Simulation summary

PBE predicts that AgCdIrSn (P21, no. 4) (under biaxial strain of -0.8% in the (100) plane) has a volume of 19.1 Å³ per atom.
CHGNet 0.3.0 (machine-learned potential) predicts that GaAlP2 (R3m) has a volume of 20.9 Å³ per atom.
optB88-vdW gives Al3Cu (Pm-3m, no. 221) a volume of 15.2 Å³ per atom.
PBEsol gives GaAlNP (P3m1) (+2% uniaxial strain along [0001]) a lowest optical phonon at the zone centre (negative if imaginary) of 120.8 cm⁻¹.